Computed values

r2SCAN+rVV10 gives the (221) surface of Sr2ZnGe2O7 (P-421m) an E_surf of 1.20 J m⁻².
DD-r2SCANH with spin-orbit coupling gives GaAlCl4 (P21/c) a bandgap difference (lowest direct − fundamental, DD-r2SCANH) of 0.07 eV.
r2SCAN+rVV10 predicts that a (110) slab of tetragonal MgZnSn2As4 (I-4) has an E_surf of 0.78 J m⁻².
r2SCANh gives Nd3GaO6 (Cmc21) a mass density of 6.68 g/cc and a ΔE vs. competing phases of -20 meV/atom.
r2SCAN gives tetragonal ScZrPt6 (P4/mmm) a modulus of elasticity in shear of 103 GPa and a Young modulus of 268 GPa.
r2SCAN predicts that a (110) slab of tetragonal Mo2Be (I4/mcm) has an E_surf of 3.19 J m⁻².
r2SCAN, from the optical spectrum predicts that TiW3 (Immm) has a ħω_p (Drude) of 5.76 eV.
HSE06 gives tetradymite-type Sb2Te2Se (R-3m) a p-type Fermi surface complexity factor calculated with the HSE06 hybrid functional of 0.6, a mh* in the lightest direction (HSE06) of 0.07 mₑ, a largest eigenvalue of the HSE06 hole effective mass tensor of 0.14 mₑ, a min[E_VB1(k) − E_VB2(k)] for the top two valence bands near the VBM (HSE06) of 1.31 eV, an assured HSE06 complexity factor for holes of 0.6 and an assured valence-band density of states effective mass at the HSE06 level of 0.06 mₑ.